Crystal; Symmetry; System; Method; Result
half-Heusler YPdSb; No. 216; -3.6% biaxial strain in the (001) plane; PBEsol; "energy relative to the unstrained cell 34.18 meV/atom; mean in-plane stress, positive in tension -6.789 GPa"
V2O5; No. 2; +2% uniaxial strain along [100]; HSE06+D3(BJ); "energy relative to the unstrained cell 0.469 meV/atom; uniaxial stress, positive in tension 0.588 GPa"
InGaAl4N3P3; No. 8; +3% uniaxial strain along [100], other dimensions held; r2SCAN+D4; "energy relative to the unstrained cell 9.217 meV/atom; uniaxial stress, positive in tension 6.176 GPa"
AlTe; No. 166; +0.75% biaxial strain in the (0001) plane; PET-OMat-S+D3(BJ) (machine-learned potential); "energy relative to the unstrained cell 0.886 meV/atom; mean in-plane stress, positive in tension 0.612 GPa"
Sc2SbAsO6; No. 160; +0.8% biaxial strain in the (10-10) plane; LDA; "energy relative to the unstrained cell 0.750 meV/atom; mean in-plane stress, positive in tension 1.091 GPa"
ZnMoN2; No. 194; -1.5% biaxial strain in the (10-10) plane; PBEsol; "energy relative to the unstrained cell 7.521 meV/atom; mean in-plane stress, positive in tension -8.526 GPa"
beta-AgAlO2; -; -1.2% biaxial strain in the (001) plane; PBEsol; "energy relative to the unstrained cell 1.705 meV/atom; mean in-plane stress, positive in tension -1.853 GPa"
SnSi3; No. 156; -3% uniaxial strain along [0001], other dimensions held; PBEsol; "energy relative to the unstrained cell 11.56 meV/atom; uniaxial stress, positive in tension -5.411 GPa"
GaAl2P2As; No. 119; +3% uniaxial strain along [110]; PET-MAD-S 1.6 (machine-learned potential); "energy relative to the unstrained cell 4.896 meV/atom; uniaxial stress, positive in tension 2.537 GPa"
Ga5N3As2; No. 160; +2% biaxial strain in the (10-10) plane; HSE06; "energy relative to the unstrained cell 9.566 meV/atom; mean in-plane stress, positive in tension 5.098 GPa"
Al2BP2As; I-4m2; +1% uniaxial strain along [100]; r²SCAN; "energy relative to the unstrained cell 0.887 meV/atom; uniaxial stress, positive in tension 1.584 GPa"
Ba3HfZrTiO9; P3m1; -1% biaxial strain in the (0001) plane; optB88-vdW; "energy relative to the unstrained cell 3.084 meV/atom; mean in-plane stress, positive in tension -3.501 GPa"